- ScV₂Pd₉ (space group P4/mmm): r2SCAN meta-GGA Sc 3d orbital occupancy per atom 1.7, centroid of the occupied Sc 3d PDOS (E_F = 0) -2.81 eV, V 3d orbital occupancy per atom 3.6, centroid of the occupied V 3d PDOS (E_F = 0) -2.05 eV, Pd 4d orbital occupancy per atom 9.3, centroid of the occupied Pd 4d PDOS (E_F = 0) -3.05 eV